Formula, Space group, Method, Remark, E_f [eV per atom], experiment
O8 Ti3 W1, "Cmmm, no. 65", DFT (PBE), doubtful: it includes the strain energy of another functional's geometry, -2.69, -
RuCo2PdSi8, P4/mmm, DFT (PBEsol), doubtful: it includes the strain energy of another functional's geometry, -0.46, -
Nb1 O9 Sr3 Ti2, "P4/mmm, no. 123", DFT (PBE), -, -3.08, -
Mo1 S2 Ta1 Te2, "P-6m2, no. 187", revTPSS, doubtful: it includes the strain energy of another functional's geometry, -0.68, -
Au1 In1 S1 Te1, "R3m, no. 160", DFT-LDA, -, -0.16, -
Co9 Ni2 Pt1, "P4/mmm, no. 123", DFT-LDA, doubtful: it includes the strain energy of another functional's geometry, 0.01, -
Pb4 Pt1, "Ccce, no. 68", PET-MAD-S 1.6 (machine-learned potential), -, -0.17, -
Pt1 Rh1, "R-3m, no. 166", PET-OMat-S (machine-learned potential), -, -0.01, -
Se3 W1, "P-42_1m, no. 113", PET-OMAD-S (machine-learned potential), doubtful: it includes the strain energy of another functional's geometry, 0.11, -
Cl2 Te3, "P2_1/c, no. 14", SevenNet-l3i5+D3(BJ) (machine-learned potential), -, -0.38, "formation enthalpy -154 kJ/mol (298 K, e.m.f. of galvanic cells)"
K2Mn3O4, C2/c, PBE+U, -, -1.82, -
Al1 Ga1 In2 S6, "R3, no. 146", MACE-MPA-0 (machine-learned potential), -, -0.62, -
Ga2AlP2Sb, P3m1, DFT (PBE), -, -0.33, -
Co1 Rh1, "R-3m, no. 166", DFT (r2SCAN), doubtful: it includes the strain energy of another functional's geometry, 0.03, -
RuFe3Sn4, R3, PET-OMat-S (machine-learned potential), -, 0.15, -
Pt3 Zn7, "Im-3m, no. 229", DFT (r2SCAN), -, -0.30, -
Al1 As1 P1 Sb1, "P3m1, no. 156", DFT (PBEsol), -, -0.04, -
stannite Cu2MnSnS4, -, DFT (PBE), -, -0.41, -
LuInScAlO6, R3, WC, doubtful: it includes the strain energy of another functional's geometry, -2.96, -
BeZnTe2, P3m1, DFT (PBEsol), -, -0.34, -
NaSnHBr2, P4/mmm, DFT (PBEsol), -, -0.79, -
Cu2 La2 O6 Pb1, "I4/mmm, no. 139", revTPSS, doubtful: it includes the strain energy of another functional's geometry, -1.91, -
Na1 Sn3, "Pm-3m, no. 221", AM05, -, -0.12, -
Cd3 Cu1 O8 Sn2, "Pm, no. 6", SevenNet-l3i5 (machine-learned potential), -, -1.19, -
N1 Nb1 Ta1, "P31m, no. 157", DFT-LDA, doubtful: it includes the strain energy of another functional's geometry, -1.34, -
Hf1 Mo1 Na2 O6, "R3, no. 146", DFT (PBE), doubtful: it includes the strain energy of another functional's geometry, -2.39, -
B6 Co20 In3, "Fm-3m, no. 225", DFT (PBE), -, -0.11, -
C3 Si3 Sn2 Ti2, "R3m, no. 160", DFT (PBE), -, 0.35, -
Ba1 Hf1 O6 Pb1 Sr1, "F-43m, no. 216", DFT (PBEsol), -, -2.63, -
Mo2 Pt1 Te8 Ti1, "Pmm2, no. 25", rev-vdW-DF2, -, -0.32, -
Ga5P2As3, Imm2, rSCAN, doubtful: it includes the strain energy of another functional's geometry, -0.48, -
HfN, P63mc, DFT (PBE), doubtful: it includes the strain energy of another functional's geometry, -1.26, "HfN (NaCl type, Fm-3m): formation enthalpy -369.4 kJ/mol"